First-principles data

We ran RPBE on F at the Σ19 (116) symmetric tilt grain boundary about [1-10] in bcc Mo (1 solute atom per 0.61 nm²) (remark: the same calculation in r2SCAN missed its lab check) and found that its segregation energy from a substitutional site in bulk Mo (negative if bound) (most stable site) is -2.90 eV.